optB88-vdW//rev-vdW-DF2 predicts that the elementary step Cu(CH3C(CH2)CH3)* → Cu* + CH3C(CH2)CH3* on θ-CuAl2(101) with Al/Cu termination (remark: this method puts whole depositions too far uphill) has an energy of reaction with all species adsorbed separately of 0.15 eV.
optB88-vdW//rev-vdW-DF2 gives H2O* → OH* + H* on Ir(111) already carrying 2.9 × 10¹⁴ PF3/cm² (supercell area of 1.03 nm²) (remark: not checked against measurements) an energy of reaction with all species adsorbed separately of 0.28 eV.
r2SCAN+rVV10//rev-vdW-DF2 predicts that the elementary step *CH3OH → *CH3O + *H on Rh(211) in the presence of 1.7 adsorbed MeCp per nm² (supercell area of 1.78 nm²) (remark: not checked against measurements; the layer has a lower arrangement that the search missed; the slab's lower magnetic state isn't used) has an energy of reaction with all species adsorbed separately of -0.58 eV.
RPBE//rev-vdW-DF2 gives cleavage of hydrogen from surface-bound CHCHNH, with CHCHN and H both staying adsorbed, on Ni2Al3(10-11) terminated by aluminum (remark: not checked against measurements) an energy of reaction with all species adsorbed separately of 0.31 eV.
r2SCAN+rVV10 gives the reaction O-H* + O-Pd(acac)* → (O)2Pd* + Hacac (later ligand exchange; following O-H* + Pd(acac)2 → O-Pd(acac)* + Hacac; the grafted Pd is bonded to one O and one OH of the surface) on amorphous SiO2 with 4.1 OH per nm² (1.45 nm² cell) (remark: not checked against measurements; one patch of a glass that a learned potential made; the initial surface has a lower form) a reaction energy to the infinitely separated products, at the most favorable site found of 2.77 eV.
r2SCAN+rVV10//rev-vdW-DF2 gives AlH(CH3)2Cl(a) → Al(CH3)2Cl(a) + H(a) on RuAl(110)-Al/Ru (remark: this method puts whole depositions too far uphill; the slab's lower magnetic state isn't used) an energy of reaction with all species adsorbed separately of -0.55 eV.
RPBE//rev-vdW-DF2 predicts that the elementary step Rh(CH2CHCH2)(CO)(ads) → Rh(CH2CHCH2)(ads) + CO(ads) on MnP-structured RhSi(011) (cell axes b < a < c) terminated by Si, at Si precoverage of 15.2 nm⁻² (supercell area of 1.58 nm²) (remark: this method puts whole depositions too far uphill; the surface itself rearranges) has an energy of reaction with all species adsorbed separately of 0.30 eV.
PBE0-D3(BJ) on r2SCAN+rVV10 geometries predicts that the reaction In-O + CH3OH → In-OCH3 + H-O of one molecule with one In-O bond in glassy In2O3 (site: one bond selected for low TS energy, length: 2.23 Å, attacked In neighbours: 5 O, leaving O neighbours: 4 In, angles to the bond at O: 95°, 109°, 111°) (remark: the same calculation in r2SCAN+rVV10 missed its lab check on reaction energies; a learned potential made the glass; other bonds change too; the search is unsure in glasses with a metal; the molecule falls apart with no barrier; includes a lasting rearrangement of the glass) has a net reaction energy E_rxn (reference: molecule in vacuum and empty glass matrix, negative values favorable) of 1.45 eV.
RPBE//rev-vdW-DF2 predicts that cleavage of iodine from surface-bound SiHI3, with SiHI2 and I both staying adsorbed, on Mo5Si3(110) terminated by silicon (remark: not checked against measurements) has an energy of reaction with all species adsorbed separately of -2.07 eV.
rev-vdW-DF2//r2SCAN+rVV10 gives the etch step *AlCl + HCl(g) → *AlCl-Cl + H (on 1 N), where Cl is shared with Al (HCl splitting its H-Cl bond; once the site has reacted with 1 HCl) on clean AlN(10-10) surface (cell area 0.93 nm²) (remark: not checked against measurements; other bonds change too; the product isn't quite the equation's) a ΔE_rxn from isolated reactants to product of -2.77 eV.
RPBE//rev-vdW-DF2 predicts that the reaction CO* → C* + O* on Mo(110) precovered with 6.2 I per nm² (1.12 nm² cell) (remark: not checked against measurements) has an energy of reaction with all species adsorbed separately of -0.93 eV.
optB88-vdW//rev-vdW-DF2 predicts that the reaction Ni(tmeda)Cl2* + SiH3* → Ni(tmeda)Cl* + SiH3Cl* on Ni/Si-terminated NiSi(010) (axes b < a < c) (tmeda: tetramethylethylenediamine) (remark: this method puts whole depositions too far uphill; a pose with a barely broken bond is lower) has an energy of reaction with all species adsorbed separately of -0.15 eV.
r2SCAN+rVV10//rev-vdW-DF2 predicts that the reaction Hf(CH3O)(MeCp)2(NH)* + H* → Hf(MeCp)2(NH)* + CH3OH* on Hf/N-terminated HfN(100) (remark: this method puts whole depositions too far uphill; an adsorbate's ring lies on the surface, and has nearly left its metal) has an energy of reaction with all species adsorbed separately of 1.36 eV.
rev-vdW-DF2 gives the reaction SiH3CH3* → CH3* + SiH3* on Co/Si-terminated CoSi(100) precovered with 1.9 (EtCp) per nm² (1.56 nm² cell) (remark: not checked against measurements; it may split as it lands) an energy of reaction with all species adsorbed separately of -0.17 eV.
rev-vdW-DF2 gives the TaN(10-11) surface reaction Ta(CH3O)5(NH3)* → Ta(CH3O)5(NH2)* + H* (ε phase, N-terminated slab) (remark: this method puts whole depositions too far uphill) an energy of reaction with all species adsorbed separately of -0.47 eV.
rev-vdW-DF2 predicts that the reaction SiH2I2* → SiH2I* + I* on Si-terminated NbSi2(10-12) precovered with 16.3 F per nm² (1.53 nm² cell) (remark: not checked against measurements; the surface itself rearranges; it may split as it lands; the layer rearranges into a higher form than its reference, and a lower one may exist; an adsorbed state may be short-lived; the layer has a lower arrangement that the search missed; may include a further rebuilding of the surface) has an energy of reaction with all species adsorbed separately of 0.99 eV.
optB88-vdW//rev-vdW-DF2 gives the reaction ZrHCp2Cl* + H* → ZrCp2Cl* + H2* on Al-terminated D023-ZrAl3(110) (remark: this method puts whole depositions too far uphill) an energy of reaction with all species adsorbed separately of 0.70 eV.
rev-vdW-DF2 gives the elementary step NH3* + Cl* → NH2* + HCl* on Si/Ti-terminated Ti5Si3(0001) (remark: not checked against measurements; the program warned about an electronic state) an energy of reaction with all species adsorbed separately of 2.03 eV.
optB88-vdW//rev-vdW-DF2 predicts that the reaction MoCl* → Mo* + Cl* on Si-terminated Mo3Si(110) precovered with 5.9 O per nm² (1.35 nm² cell) (remark: this method puts whole depositions too far uphill; the layer rearranges into a higher form than its reference, and a lower one may exist) has an energy of reaction with all species adsorbed separately of 0.66 eV.
r2SCAN+rVV10//rev-vdW-DF2 gives CH3C(CH2)NCCHN(a) → CH3C(CH)NCCHN(a) + H(a) on CoSi2(110)-Co/Si (remark: not checked against measurements) an energy of reaction with all species adsorbed separately of -0.11 eV.
RPBE//rev-vdW-DF2 predicts that the cleavage of H2O* into OH* and H* on the (10-15) face of ruthenium predosed with 2.4 Me-amd per square nanometre (1.69 nm² cell, Me-amd: N,N'-dimethylacetamidinate) (remark: not checked against measurements) has an energy of reaction with all species adsorbed separately of -0.40 eV.
r2SCAN+rVV10//rev-vdW-DF2 gives dissociation of adsorbed SiH2CH3 into adsorbed CH3 and SiH2 on Si/Ti-terminated C54-TiSi2(131) (axis setting a < b < c) (remark: not checked against measurements) an energy of reaction with all species adsorbed separately of 0.10 eV.
rev-vdW-DF2//r2SCAN+rVV10 gives the etch step Br(g) → Br (on the site's own Ge), with none of the surface's bonds parted (the first reaction of Br• near the Ge-Ge dimer bond of (*Ge)2(*GeCl)GeCl) on Ge(100)-(2×1) passivated with one Cl per dimer atom (two per dimer) (1.28 nm² supercell) (remark: not checked against measurements; its electronic state is in doubt; without the halogen atom's spin-orbit coupling) a reaction energy referenced to the separated reactants of -1.21 eV.
r2SCAN+rVV10//rev-vdW-DF2 predicts that the surface step Ir(C2H4)* → Ir* + C2H4* on the Al/Ir-terminated (110) facet of IrAl at 5.9 AlCl/nm² precoverage (supercell area of 1.02 nm²) (remark: this method puts whole depositions too far uphill; an adsorbed state may be short-lived) has an energy of reaction with all species adsorbed separately of 0.44 eV.